Calculated properties

According to transition-state theory on r2SCAN+rVV10, the reaction MoCl4* + H2 → MoHCl3* + HCl on product surface of O-H* + MoCl5 → O-MoCl4* + HCl on methylated amorphous SiO2 (a model for SiOCH with 2.8 Si-CH3 and 1.4 OH per square nanometer) (1.45 nm² slab cell, gas phase at 10 Pa) (remark: not checked against measurements; from a constrained structure, not a true saddle; one patch of a glass that a learned potential made; the reference surface relaxed to a lower form; the slab may have a lower form; with estimated vibrations) has a lg(r_net / s⁻¹) per site, competing pathways excluded, T = 150 °C of -5.5, a lg(r_net / s⁻¹) per site, competing pathways excluded, T = 250 °C of -3.7, a lg(r_net / s⁻¹) per site, competing pathways excluded, T = 350 °C of -2.4 and a lg(r_net / s⁻¹) per site, competing pathways excluded, T = 450 °C of -1.5.